First-principles data

Q: What does r2SCAN give for Cu3InO6 (Cmmm)?
A: The hole effective mass along the a axis is 1.6 m_0, the c-axis hole mass m$_{h}$,c is 1.6 m_0 and the hole effective mass along b is 7.1 m_0.

Q: What does r²SCAN+U give for Sr$_{2}$VO(AsO$_{4}$)$_{2}$ (Cc)?
A: The m$_{h}$* at 3° from [10−1] is 4.1 m_0.